Computed values

CaIn3 (space group Pm-3m), (110) surface by r²SCAN+rVV10 => work function 3.80 eV
Sc2ZnN (space group Cmcm), (041) surface by r²SCAN => work function 3.83 eV
TiMnGa2 (space group P4/mmm), (111) surface by r²SCAN => work function 4.25 eV
Co7Al3 (space group C2/m), (31-2) surface by r²SCAN => work function 4.85 eV
LaZn3Si (space group I4mm), (110) surface by PBEsol => work function 3.71 eV
Er2SnTe (space group I41/amd), (001) surface by r²SCAN+rVV10 => work function 4.04 eV
Pt5GaP (space group P4/mmm), (112) surface by r²SCAN => work function 5.32 eV
La2InTe (space group P4/mmm), (110) surface by r²SCAN => work function 2.92 eV
Sc2RuSi2 (space group C2/m), (20-1) surface by PBEsol => work function 3.33 eV
Sr3Pt2Zn3 (space group Cmcm), (170) surface by r²SCAN => work function 2.59 eV
Mg2Ni3Si Laves phase, (11-23) surface, spin-unpolarized by r²SCAN => work function 4.24 eV
Zr3Tc2Tl (space group P4/mmm), (001) surface by r²SCAN => work function 4.01 eV
WPt2 (space group Immm), (015) surface by RPBE => work function 5.13 eV
Hf2TiN2 (space group R-3m), (01-18) surface by r²SCAN => work function 2.95 eV
Y2ReAl3 (space group R-3m), (01-12) surface by r²SCAN+rVV10 => work function 3.80 eV
Ti10O13 (space group C2/m), (010) surface by r²SCAN => work function 2.30 eV
Ti4BN2 (space group Cmcm), (023) surface by r²SCAN => work function 3.61 eV
Hf4O (space group Cmce), (011) surface by r²SCAN+rVV10 => work function 3.69 eV
La3Pd4Ga7 (space group C2/m), (001) surface by r²SCAN => work function 3.78 eV
Sc4CN (space group C2/m), (31-1) surface by r²SCAN => work function 2.78 eV
Fe2Co (space group I4/mmm), (101) surface by r²SCAN => work function 3.99 eV
Zr4N5 (space group C2/m), (101) surface by r²SCAN => work function 2.87 eV
CePd2Sn3 (space group Pbcm), (101) surface by r²SCAN => work function 3.95 eV
CaAcZn2 (space group Fm-3m), (331) surface by r²SCAN => work function 2.97 eV
Ti2CuGa (space group P4/mmm), (212) surface by r²SCAN => work function 4.02 eV
AlTi2O5 (space group Cmcm), (011) surface by r²SCAN => work function 3.47 eV
Nb3Tc (space group P4/mmm), (102) surface by r²SCAN => work function 4.47 eV
Ti2TcOs (space group Fm-3m), (111) surface by r²SCAN+rVV10 => work function 3.92 eV
Ta4MoAs4 (space group I4/m), (110) surface by r²SCAN => work function 3.81 eV
YNiGa (space group Pnma), (101) surface, no spin by r²SCAN+rVV10 => work function 3.07 eV
V5C2 (space group C2/c), (30-1) surface by r²SCAN => work function 4.06 eV
telluronevskite (Bi3TeSe2) (space group P-3m1), (0001) surface by r²SCAN+rVV10 => work function 4.50 eV